Simulation summary

crystal; space group; case; method; remark; result
amorphous InGaZnO4 (a-InGaZnO4); -; "In atom (bonded to 6 O; 2.81 Å from the defect) at an O vacancy holding two H (charge +2; as one H on metal and a hydroxyl; the missing O was bonded to 1 In, 1 Ga and 1 Zn; nearest metals Ga at 1.8 Å, In at 2.4 Å, Zn at 2.5 Å, Zn at 3.0 Å and Ga at 3.6 Å)"; HSE06 on r²SCAN geometries; "such values missed their lab check, which had only other elements; a learned potential made the glass"; ¹¹⁵In NMR quadrupolar coupling parameter C_Q -139 MHz
amorphous Ga-Zn-O with Ga:Zn = 1:1; -; "Zn atom (neighbours O at 1.93, 2.00 and 2.02 Å; H at 1.96 Å; nearest metal Ga at 2.92 Å; 1.96 Å from the defect) at an O vacancy holding one H (charge 0; as H on metal; the missing O was bonded to 2 Ga and 1 Zn; nearest metals Ga at 1.8 Å, Zn at 2.0 Å, Ga at 2.9 Å, Zn at 3.0 Å and Zn at 3.1 Å)"; r2SCAN; "a learned potential made the glass; this form is never the stable one in HSE06"; "s-like net spin within the atom's PAW radius 0.018 electrons; p-electron spin moment of the atom within its PAW sphere 0.016 electrons; net spin of d character in the atom's projector augmented-wave sphere 0.022 electrons"
the gas-phase reaction MoCpMe(CO)3 + NH3 → MoCp(NH2)(CO)3 + CH4; -; -; ωB97M-V//PBE0-D3(BJ); not checked against measurements; "heat of reaction at 298 K (ΔH, negative if exothermic) -2.9 kJ mol⁻¹; Δ_rG (298 K, 1 bar) -1 kJ mol⁻¹; Δ_rG (500 K, 1 bar) 1 kJ mol⁻¹; Δ_rG (700 K, 1 bar) 3 kJ mol⁻¹"
reaction Ir(acac)3(g) + Al(CH3CH(CH2)CH3)3(g) → IrAl(s) + 9/2 CH2CCHCCH(g) + 3/2 CO2(g) + 3 CO(g) + 15 H2(g); -; acac: acetylacetonate; ωB97M(2) with measured sublimation enthalpies and rev-vdW-DF2's formation energy of the solid; the same calculation in ωB97M-V missed its lab check; Δ_rH(298 K) 23.97 eV
In3AlAs4; P-43m; interstitial C, an ordered alloy; G₀W₀@r²SCAN + r²SCAN+rVV10 relaxation energies; "a charge may not be stable; a lower state may be missing; spin-orbit coupling matters here, and is left out; not converged with the cell's size; not checked against measurements"; (+/2+) defect level above the top of the valence band 0.31 eV
BN monolayer supported on a polar α-In2Se3-like In2Te3 monolayer; -; √3×√3 on 1×1 cells, rotated by 30°, the polar layer strained to fit, the polar layer's dipole away from BN, which lies on its sixfold side; HSE06-D3(BJ) on r²SCAN+rVV10 geometries; not checked against measurements; voltage of the top-side vacuum with respect to the bottom-side vacuum -0.835 V
diamond cubic silicon; Fd-3m, no. 227; zinc at a substitutional site paired with zinc at a substitutional site, charge +1, spin 1/2, about C2h symmetry, nucleus: Si with 4 Si at 2.33 to 2.36 Å, 3.81 Å from the atom with the most spin, mean of 4 alike; r²SCAN on HSE06 geometries; "probably depends on the cell's size; sensitive to the k-mesh; the isotropic part lacks core polarization"; "²⁹Si isotropic hf coupling (A_xx + A_yy + A_zz)/3 -1.19 MHz; b(²⁹Si) (A∥ = a + 2b) -1.83 MHz"
BaPd5; P6/mmm; r2SCAN structure; r²SCAN + Boltzmann transport with a constant mean free path; this method missed its lab check; "apparent carrier concentration from the magnitude of the mean Hall coefficient at 295 K 3.65 ×10²² cm⁻³; ratio of Hall mobility to mean free path (in nm) at 295 K 1.51 cm2/V·s"